DFT results

| formula | method | remark | result |
|---|---|---|---|
| amorphous In-Ga-Zn oxide (In:Ga:Zn = 1:1:4) | HSE06 | a learned potential made the glass; not checked against measurements | average effective electron mass 0.258 mₑ |
| amorphous In-Ga-Sn-Zn oxide (In:Ga:Sn:Zn = 2:1:1:2) | TASK | a learned potential made the glass; not checked against measurements | average effective electron mass 0.265 mₑ |
| amorphous InGaZnO4 (cooled at 270 K/ps) | r2SCAN | a learned potential made the glass; not checked against measurements | average effective electron mass 0.241 mₑ |
| amorphous oxide of indium and gallium, metal atomic ratio 1:5 | HSE06 | a learned potential made the glass; not checked against measurements | average effective electron mass 0.289 mₑ |
| amorphous In-W-Zn-O (In:W:Zn = 3:1:2) | r2SCAN | a learned potential made the glass; not checked against measurements | average effective electron mass 0.352 mₑ; high-frequency relative permittivity (ε$_∞$) 4.36; density 6.67 g/cm³ |
| amorphous In-Ga-Zn-O (In:Ga:Zn = 2:2:1) | HSE06 | a learned potential made the glass; not checked against measurements | average effective electron mass 0.262 mₑ |